Computed values

Formula & Symmetry & System & Method & Result \\
\hline
AgCuS₂ & P2₁/c, monoclinic & (010) surface plane, 4.7 Å thick & GGA-PBE & density of states within about 0.2 eV of the Fermi level 0.976 states/eV per atom \\
Ta2MoSi6 & C222 & (001) surface, 6.5 Å film & GGA-PBEsol & surface energy 2.54 J/m² \\